First-principles data

## bcc Mo(110) / 4 atomic planes of bcc Ta(110) / fcc Cu(111) junction, written from the bottom layer up, lattice-matched with 7:7:9 surface cells, strains up to 3.9%, close-packed rows misoriented by 0° at the lower interface and 6° at the upper
PBEsol + Landauer transport results
remark: the same calculation in r2SCAN missed its lab check on sharp joins of pure metals; an idealized interface
specific resistance: 2.05 fΩ m²
mean electron reflection probability (incident from the lower Mo): 71.0 %
mean electron reflection probability (incident from the upper Cu): 69.2 %
Landauer conductance per area: 0.3426 ×10¹⁵ S/m²

## gas-phase dissociative ionization e⁻ + Mo(NtBu)2Br → Mo(NtBu)2⁺ + Br + 2 e⁻
ωB97M-V//ωB97X-D3(BJ) results
remark: not checked against measurements
thermochemical threshold energy at 0 K: 10.33 eV

## InGaZnO4 (P2/m), vacancy of Zn, with its cations ordered, net spin 0 μB at charge 0 and 1 μB at charge -1, in a metastable form at charge 0
HISS results
remark: one charge is never the lowest (negative U); may be a broken-symmetry spin state; such values missed their lab check
vertical emission energy if radiative (electron capture at charge 0): 1.41 eV
vertical photoionization energy (electron release from charge -1): 3.93 eV
vertical emission energy if radiative (hole capture at charge -1): 0.11 eV
vertical photoionization energy (hole release from charge 0): 2.63 eV

## NH$_2$/H-terminated AlN(10-10) (one NH$_2$ on each top-layer Al, one H on each top-layer N), N atom (in C2H7AlN; bonded to 2 H and Al; accepting 2 H bonds from N, donating an H bond to N) of the adsorbed product of the step N-AlEt2* + NH3 → N-AlEt(NH2)* + C2H6 (earlier: AlEt3 monomer binds at N-H and loses Et as C2H6), 1.08 nm⁻² coverage
PBEsol ΔSCF on r2SCAN+rVV10 geometries results
remark: not checked against measurements; the product may have lower forms
core-level N 1s binding-energy shift (relative to N bonded to 3 H in gaseous NH3): -3.82 eV

## an isolated pair of neutral Ca and Ni atoms, lowest electronic state found, classical scattering by the repulsive part of the potential, Ca striking Ni at rest, by laboratory energy
scalar-relativistic r2SCAN results
remark: not checked against measurements
nuclear stopping cross section (at 168 eV): 243 eV Å²
nuclear stopping cross section (at 505 eV): 445 eV Å²
nuclear stopping cross section (at 1683 eV): 809 eV Å²
nuclear stopping cross section (at 5049 eV): 1200 eV Å²

## C$_2$H$_5$(a) → C$_2$H$_4$(a) + H(a) on CoSi(100)-Co/Si
RPBE//rev-vdW-DF2 results
remark: not checked against measurements
reaction energy (each species adsorbed separately): 0.14 eV

## gaseous Mo(NtBu)Me2, name: (tert-butylimido)dimethylmolybdenum
ωB97M-V//ωB97X-D3(BJ) results
remark: the singlet is spin-contaminated, so the true gap may differ much
electronic energy of the singlet relative to the triplet: 0.26 eV

## reaction CHC(O)O* + O* → CC(O)O* + OH* on the Mo(110) surface
harmonic transition-state theory on rev-vdW-DF2 results
remark: this method missed its lab check on barriers
log10 of the forward rate constant in s⁻¹ (200 °C, per site at unit coverages): -1.5
log10 of the forward rate constant in s⁻¹ (300 °C, per site at unit coverages): 1.0
log10 of the forward rate constant in s⁻¹ (400 °C, per site at unit coverages): 2.7
log10 of the backward rate constant in s⁻¹ (300 °C, per site at unit coverages): 9.1